Simulation summary

| Formula | System | Theory | Remark | Quadrupole coupling eQVzz/h of ⁹¹Zr [MHz] | Field-gradient asymmetry η | Net spin on the atom (in its Voronoi cell) [electrons] | Net s spin on the atom (in its PAW sphere) [electrons] |
|---|---|---|---|---|---|---|---|
| monoclinic ZrO$_2$ | point defect $\mathrm{V_{Zr}}$, charge -1, spin 1/2, about C1 symmetry, nucleus: Zr with 7 O at 2.03 to 2.29 Å, 3.13 Å from the atom with the most spin | hybrid DFT (HSE06) | the state is in doubt | 21.5 | 0.87 | 0.001 | -0.001 |